Compound; Case; Functional; Remark; Al 2p3/2 binding energy shift relative to the substrate peak [eV]; Initial-state part of BE(Al 2p3/2) − BE(substrate Al 2p3/2) [eV]; Final-state (screening) contribution to the Al 2p3/2 binding energy shift from the substrate line [eV]
clean α-Al2O3(0001) surface; "surface Al atom (bonded to 6 O; 0.6 Å below the adsorbate-free surface's top heavy atom) beside intact adsorbed AlEt3, surface coverage 0.73 nm⁻²"; r2SCAN ΔSCF on r2SCAN+rVV10 geometries; "its lab check passed, but had no case like this; at best metastable, as a reacted form is lower"; 0.01; -0.13; 0.14